{"compound": "monoclinic Sc3Ti3In2", "space_group": "Pm", "method": "r2SCAN", "number of 3d electrons per scandium atom in filled states": 1.9, "mean energy of the filled scandium 3d states measured from the Fermi level [eV]": -1.32, "number of 3d electrons per titanium atom in filled states": 2.8, "mean energy of the filled titanium 3d states measured from the Fermi level [eV]": -1.10, "number of 5s electrons per indium atom in filled states": 1.2, "mean energy of the filled indium 5s states measured from the Fermi level [eV]": -5.98}
{"compound": "orthorhombic Cs2BeHfSe4", "space_group": "Fddd", "method": "r2SCAN+rVV10", "number of 5p electrons per cesium atom in filled states": 6.0, "cesium 5p band centre (filled states only, valence band top at zero) [eV]": -7.98, "number of 5d electrons per hafnium atom in filled states": 2.8, "number of 4p electrons per selenium atom in filled states": 4.7, "selenium 4p band centre (filled states only, valence band top at zero) [eV]": -1.67}
{"compound": "Ga2TeSe4", "space_group": "I4/m", "method": "HSE06", "theoretical min. direct gap [eV]": 2.49, "theoretical band-gap energy (incl. SOC) [eV]": 2.21, "theoretical minimum vertical band gap in the presence of SOC [eV]": 2.44}
{"compound": "tetragonal BaLu2PdO5", "space_group": "P4/mbm", "method": "r2SCAN", "m_e* (∥ ab) [m_e]": 7.6, "effective electron mass in the c direction [m_e]": 1.2}
{"compound": "La6SnAs2Se3", "space_group": "C2/m", "method": "r2SCAN+rVV10", "real part of the relative permittivity at 633 nm": 5.0, "imaginary dielectric function ε_2(633 nm)": 5.1}
{"compound": "tetragonal Y3Pd2Al", "space_group": "P4/mmm", "method": "r2SCAN", "E_f [eV/atom]": -0.73}
{"compound": "monoclinic Ce3Pr2NdN6", "space_group": "C2/m", "method": "HSE06", "remark": "4f moments left out", "max abs(m) in Ce atomic spheres [μ_B]": 0.76}
{"compound": "tetragonal La2Ni4AuAs3", "space_group": "P-4m2", "method": "r2SCAN", "average imaginary part of the interband relative permittivity (800–2500 nm)": 27}
{"compound": "tetragonal Mg3PdCu2", "space_group": "P4/mmm", "method": "r2SCAN", "wavelength of the reflectance dip [nm]": 620, "minimum reflectance of the dip [%]": 72}
{"compound": "tetragonal NaLiPo", "space_group": "P4/nmm", "method": "r2SCAN+rVV10 shifted to the HSE06 gap", "theoretical optical absorption onset relative to E_g [eV]": 0.06, "lowest photon energy with direct absorption coefficient α_dir ≥ 10 μm⁻¹ [eV]": 3.14, "optical absorption coefficient for vertical transitions at a wavelength of 589 nm [per μm]": 1.6, "ideal solar cell efficiency for a 0.5 μm thick absorber with direct absorption only [%]": 21.3}
{"compound": "Zr3Ni4Si4", "space_group": "Immm", "method": "r2SCAN", "ρλ product along the least favorable axis [×10⁻¹⁶ Ω m²]": 98.2}
{"compound": "triclinic PbC12N4H10Cl2", "space_group": "P-1", "method": "r2SCAN+rVV10", "conduction-band effective mass [m_e]": 2.80}
{"compound": "hexagonal CaNb6Sn6", "space_group": "P6/mmm", "method": "r2SCAN", "number of 4d electrons per niobium atom in filled states": 4.4, "mean energy of the filled niobium 4d states measured from the Fermi level [eV]": -1.91, "number of 5s electrons per tin atom in filled states": 1.4, "mean energy of the filled tin 5s states measured from the Fermi level [eV]": -7.60, "number of 5p electrons per tin atom in filled states": 2.8, "mean energy of the filled tin 5p states measured from the Fermi level [eV]": -2.58}
{"compound": "monoclinic C4H5N3S", "space_group": "P21/c", "method": "r2SCAN+rVV10", "mean net atomic charge of C from Bader analysis [e]": 0.48, "mean net atomic charge of H from Bader analysis [e]": 0.10, "mean net atomic charge of N from Bader analysis [e]": -0.87, "mean net atomic charge of S from Bader analysis [e]": 0.16}
{"compound": "tetragonal Sc2Fe3Si5", "space_group": "P4/mnc", "method": "r2SCAN", "volume per atom [Å^3/atom]": 13.3}
{"compound": "tetragonal YPt2Cu2", "space_group": "I4/mmm", "method": "r2SCAN", "electric field gradient (EFG) V_zz at yttrium nuclei [×10²¹ V/m²]": 8.77, "EFG asymmetry (Y)": 0.00, "electric field gradient (EFG) V_zz at copper nuclei [×10²¹ V/m²]": -0.20, "EFG asymmetry (Cu)": 0.00, "absolute value of eQV_zz/h at the copper nucleus [MHz]": 1.06, "highest nuclear quadrupole resonance frequency of copper [MHz]": 0.532}